{"compound": "TiTaO4", "space_group": "Pc", "method": "r2SCAN+U", "elastic constant (C46) [GPa]": 18.4}
{"compound": "KVHSe2O7", "space_group": "P21/m", "method": "r2SCAN+U", "elastic constant (C44) [GPa]": 32.8, "elastic constant (C55) [GPa]": 13.1, "elastic constant (C66) [GPa]": 31.2, "elastic constant (C15) [GPa]": 5.9, "elastic constant (C25) [GPa]": 2.0, "elastic constant (C35) [GPa]": 13.1}
{"compound": "AgGa(SeO4)2", "space_group": "C2/m", "method": "r²SCAN", "elastic constant (C11) [GPa]": 89.9, "elastic constant (C12) [GPa]": 49.9, "elastic constant (C13) [GPa]": 27.8, "elastic constant (C22) [GPa]": 185, "elastic constant (C23) [GPa]": 41.7, "elastic constant (C33) [GPa]": 66.7}
{"compound": "CaNi2SiP", "space_group": "I4mm", "method": "r²SCAN", "elastic constant (C11) [GPa]": 230, "elastic constant (C12) [GPa]": 53.5, "elastic constant (C13) [GPa]": 81.5, "elastic constant (C33) [GPa]": 208, "elastic constant (C44) [GPa]": 86.5, "elastic constant (C66) [GPa]": 49.0}
{"compound": "Nb2RhIr3", "space_group": "Cmmm", "method": "r²SCAN", "elastic constant (C44) [GPa]": 96.6, "elastic constant (C55) [GPa]": 167, "elastic constant (C66) [GPa]": 200}
{"compound": "C24H42As2Cl2Pt", "space_group": "P-1", "method": "r2SCAN+rVV10", "elastic constant (C45) [GPa]": 0.8, "elastic constant (C46) [GPa]": 0.7, "elastic constant (C56) [GPa]": -0.8}
{"compound": "AuBrF6", "space_group": "P21", "method": "r2SCAN+rVV10", "elastic constant (C44) [GPa]": 9.7, "elastic constant (C55) [GPa]": 7.6, "elastic constant (C66) [GPa]": 4.7, "elastic constant (C15) [GPa]": 4.3, "elastic constant (C25) [GPa]": 2.7, "elastic constant (C35) [GPa]": -2.8}
{"compound": "SrIr2Si2", "space_group": "I4/mmm", "method": "r²SCAN", "elastic constant (C11) [GPa]": 293, "elastic constant (C12) [GPa]": 107, "elastic constant (C13) [GPa]": 57.1, "elastic constant (C33) [GPa]": 124, "elastic constant (C44) [GPa]": 93.6, "elastic constant (C66) [GPa]": 135}
{"compound": "V12ZnSn3", "space_group": "Pmmm", "method": "r²SCAN", "elastic constant (C44) [GPa]": 60.0, "elastic constant (C55) [GPa]": 59.8, "elastic constant (C66) [GPa]": 60.3}
{"compound": "Ca5CoO6", "space_group": "C2/m", "method": "r2SCAN+U", "elastic constant (C11) [GPa]": 229, "elastic constant (C12) [GPa]": 75.3, "elastic constant (C13) [GPa]": 71.7, "elastic constant (C22) [GPa]": 224, "elastic constant (C23) [GPa]": 74.0, "elastic constant (C33) [GPa]": 229}
{"compound": "C6H4BrNO", "space_group": "P21/c", "method": "r2SCAN+rVV10", "elastic constant (C44) [GPa]": 2.1, "elastic constant (C55) [GPa]": 1.7, "elastic constant (C66) [GPa]": 7.3, "elastic constant (C15) [GPa]": 1.5, "elastic constant (C25) [GPa]": 0.0, "elastic constant (C35) [GPa]": -0.4}
{"compound": "MnSc2HfS6", "space_group": "R3", "method": "r²SCAN", "elastic constant (C15) [GPa]": 1.5}